- Cd4Se3S (P-43m): r²SCAN volume 28.0 Å³ per atom
- In3AlO6 (R3), Ge substituting for In (site 2 of 3), 1 in 12: GGA-PBE lattice constant a 5.358 Å, lattice constant c 14.36 Å, mean distance from the doped site to its 6 nearest neighbours 1.988 Å, change in volume per atom -0.539 %